Calculated properties

Task: estimate the hybrid DFT (HSE06) result for an atomically thin sheet of WMoNb2Se8.
Answer: VBM depth below vacuum 5.78 eV

Task: estimate the HSE03 result for VMn2PO7 in Cm.
Answer: maximum atom-resolved spin moment 4.535 μ_B

Q: What does DFT (PBEsol) give for Al3BN4 in Cm?
A: The theoretical density is 3.297 g/cm3, the average distance from each atom to its closest neighbor is 1.731 Å, the unit cell dimension a is 10.86 Å, the b is 2.990 Å, the cell length c is 5.178 Å and the lattice angle β of the conventional cell is 117.7 °.

Task: estimate the DFT (PBE) result for Pd2CoTi3Ge3 in Amm2.
Answer: unit cell dimension a 3.736 Å, b 11.45 Å, cell length c 6.381 Å, theoretical density 7.703 g/cm3, average distance from each atom to its closest neighbor 2.495 Å and separation of the closest pair of atoms 2.371 Å